Calculated properties

1. Ta2NbWO6 (#146): LDA (remark: doubtful: it includes the strain energy of another functional's geometry) formation energy -2.40 eV/atom
2. Te (tellurium) (#152): r2SCAN bulk modulus 16 GPa [experiment: bulk modulus 23 GPa (298 K, isothermal)]
3. La2AgAu (#166): PBEsol formation energy -0.32 eV/atom
4. Li2Mg2SbP (P4mm): SCAN formation energy -0.62 eV/atom